Simulation summary

Formula & Symmetry & Case & Theory & Remark & Result \\
\hline
Pd2GaS3 & Cm & - & DFT (r2SCAN) & - & reflectance at 589 nm 44.74 %; refractive index at 589 nm 2.812; extinction coefficient at 589 nm 2.413; refractive index at 193 nm 2.187; extinction coefficient at 193 nm 1.616 \\
Pt5SnSb & No. 123 & substitutional silicon on the antimony site, 1 of 4 replaced & PET-OMat-S (machine-learned potential) & - & substitution energy -0.88 eV \\
H2InAsO5 & No. 2 & substitutional tin on the arsenic site, 1 of 4 replaced & DD-r2SCANH & - & calculated widest gap near the Fermi level 5.146 eV; calculated gap between filled and empty levels 5.146 eV; net spin moment of the cell 1 μB; largest spin moment on one atom 0.742 μB \\
Zn3S2Te & No. 160 & substitutional aluminum on the zinc site (next to 3 S and 1 Te), 1 of 12 replaced & DFT (r2SCAN) & - & substitution energy 1.21 eV \\
Cd6Se5Te & No. 157 & (10-10) surface, d_slab = 19.6 Å & N12 & - & electron affinity 4.33 eV \\
Ta2V3Co & R-3m & neutral Co-on-V antisite, 24-atom cell & hybrid DFT (HSE06) & - & density of states within about 0.4 eV of the Fermi level 0.742 states/eV per atom \\
ScCoH3 & No. 63 & - & DFT-LDA & doubtful: the average over energy may be far from the value at the Fermi level itself, and can even change the other way & density of states within about 0.4 eV of the Fermi level 0.281 states/eV per atom \\
HfTi2Al2 & No. 127 & - & hybrid DFT (HSE06) & - & density of states within about 0.2 eV of the Fermi level 0.732 states/eV per atom \\
Sc8Te7Se5 & No. 1 & - & DFT-LDA & doubtful: it includes the strain energy of another functional's geometry & energy of mixing from Sc2Te3 and Sc2Se3 in the Fddd structure 20.92 meV/atom \\
Ti10B3C3Si4 & No. 10 & - & rMS-RPBEl & doubtful: it includes the strain energy of another functional's geometry & energy of mixing from Ti5C3Si2 and Ti5B3Si2 in the R-3m structure -8.005 meV/atom \\
Fe6IrPtAl8 & No. 139 & - & MACE-MPA-0 (machine-learned potential) & - & formation energy -0.50 eV/atom \\
Y2CI2 & No. 164 & nanosheet, 3 monolayers & optB86b-vdW & - & electron affinity 4.76 eV \\
Sc4Ag2ZnGa & R-3m & - & MACE-MPA-0 (machine-learned potential) & - & elastic constant C44 28.39 GPa; Poisson's ratio (Hill average) 0.291; longitudinal speed of sound in a polycrystal 4.483 km/s; transverse speed of sound in a polycrystal 2.434 km/s; elastic Debye temperature 299.5 K \\
IrPd5 & No. 187 & (11-20) surface, d_slab = 8.2 Å & hybrid DFT (HSE06) & - & calculated band gap 0.00 eV \\
In6Al2P5As3 & No. 1 & substitutional tin on the phosphorus site (site 3 of 5), 1 of 10 replaced & BEEF-vdW & doubtful & net spin moment of the cell 0.316 μB; largest spin moment on one atom 0.052 μB \\
Sr3AuIn3Ge2 & No. 157 & neutral germanium vacancy, 27-atom supercell & DFT (PBEsol) & - & density of states within about 0.4 eV of the Fermi level 0.304 states/eV per atom \\
AuIn2 & Fm-3m & Ge substituting for Au, 1 in 8 & DFT (r2SCAN) & - & density of states within about 0.4 eV of the Fermi level 0.327 states/eV per atom \\
Rh12TiAl3 & Fmm2 & - & DFT (r2SCAN) & - & mean distance from Ti to its 12 nearest neighbours 2.694 Å \\
ZrNb4CrC6 & No. 10 & neutral carbon vacancy (site 1 of 4), 24-atom supercell & hybrid DFT (HSE06) & not the ground state & density of states within about 0.4 eV of the Fermi level 0.244 states/eV per atom; spin polarisation near the Fermi level -1.97 % \\
InAlGa3Sb5 & No. 8 & - & GW (G0W0 from r2SCAN) & - & onset of strong absorption (10 per μm) 2.098 eV; reflectance at 589 nm 39.80 %; refractive index at 589 nm 4.362; refractive index at 193 nm 0.994; extinction coefficient at 193 nm 2.582 \\
palladium(II) diphosphate & No. 15 & substitutional gallium on the palladium site (site 2 of 2), 1 of 8 replaced & r2SCAN+rVV10 & doubtful: it includes the strain energy of another functional's geometry & substitution energy -2.58 eV \\
Ba2SiGe3 & Imm2 & - & DFT-LDA & - & density of states within about 0.4 eV of the Fermi level 0.496 states/eV per atom \\
Ca6As3O2 & No. 139 & neutral arsenic vacancy (8-fold site), 33-atom supercell & hybrid DFT (HSE06) & - & density of states within about 0.4 eV of the Fermi level 0.029 states/eV per atom \\
NbW3Mo2 & No. 74 & (110) surface, d_slab = 6.1 Å & r2SCAN+SOC & - & density of states within about 0.2 eV of the Fermi level 0.902 states/eV per atom \\